ωB97M-V//r2SCAN+rVV10 run on amorphous SiO₂ with 4.1×10¹⁴ OH/cm², reaction O-H* + O-Ni(C5H5)* → (O)2Ni* + CpH (later ligand exchange; following O-H* + NiCp2 → O-Ni(C5H5)* + CpH; the grafted Ni is bonded to one O and one OH of the surface), 1.45 nm² slab cell (remark: r2SCAN+rVV10 missed its lab check on barriers; a higher saddle may lie on the way; a lower path may exist; one patch of a glass that a learned potential made) finished: E_a = 1.38 eV, E_b,rev referenced to the adsorbed products = 0.65 eV, effective energy barrier including the desorption step (largest climb from any state to any later state) = 1.94 eV